DFT results

| Crystal | System | Method | Remark | Result |
|---|---|---|---|---|
| aqueous-phase Ge–H bond breaking by the HF2⁻ ion in GeH(GeH3)F-H (a molecular model of germanium) | 3 further explicit waters, etchant at 1 mol/L, direct path with no adduct | ωB97M-V/SMD//B3LYP-D4 | this method missed its lab check; ωB97M-V's barriers for Ge and SiGe are far above those from measured etch rates | gas-phase electronic part of the Gibbs energy barrier at 25 °C 24.2 kJ/mol; continuum solvation part of the Gibbs energy barrier at 25 °C 46.9 kJ/mol; zero-point part of the Gibbs energy barrier at 25 °C 0.7 kJ/mol; thermal enthalpy part of the Gibbs energy barrier at 25 °C 3.9 kJ/mol; entropic (-TΔS) part of the Gibbs energy barrier at 25 °C 45.9 kJ/mol |
| Si2H6* dissociation to 2 SiH3* on Mo(110) pre-covered with 8.9 Cl atoms/nm² | 1.12 nm² cell | r2SCAN+rVV10//rev-vdW-DF2 | the same calculation in rev-vdW-DF2 missed its lab check on clean surfaces' barriers; an adsorbed state may be short-lived; the layer rearranges into a higher form than its reference, and a lower one may exist; only an estimate, as no saddle converged | activation barrier from the adsorbed reactant 1.18 eV |